Calculated properties

HSE06 predicts that a complex of a substitutional P impurity at the Si site and a Si vacancy defect in β-carborundum (3C polytype, charge -1, spin 1, about Cs symmetry, nucleus: Si with 4 C at 1.83 to 1.91 Å, 1.83 Å from the atom with the most spin, mean of 2 alike) (remark: the isotropic part lacks core polarization) has a ²⁹Si a_iso of 11.7 MHz and a b(²⁹Si) (A∥ = a + 2b) of -0.39 MHz.
DD-PBE0 on HSE06 geometries gives a complex of a Ga substitutional and Mn at an interstitial site in diamond cubic elemental silicon in No. 227 (charge 0, spin 2, about Cs symmetry, nucleus: Si with 4 Si at 2.33 to 2.42 Å and 1 Mn at 2.49 Å, 2.49 Å from the atom with the most spin, mean of 2 alike) (remark: the isotropic part lacks core polarization) a ²⁹Si a_iso of 6.29 MHz and a b(²⁹Si) (A∥ = a + 2b) of 1.13 MHz.